corundum-type Mg4Ta2O9, (0001) facet, slab: large
functional: the study of adsorption in HSE06+D4 (starting from r2SCAN's structures)
HSE06-D4 adsorption energy of OH: 2.05 eV

orthorhombic Sr3LaMnCrO8 (space group No. 38), (110) facet
functional: the study of adsorption in HSE06+D4 (starting from r2SCAN's structures)
HSE06-D4 adsorption energy of OH: 0.16 eV

triclinic Bi3SnTa3WO16 (space group No. 2), (100) facet, slab: large
functional: the study of adsorption in HSE06+D4 (starting from r2SCAN's structures)
HSE06-D4 adsorption energy of OH: 1.43 eV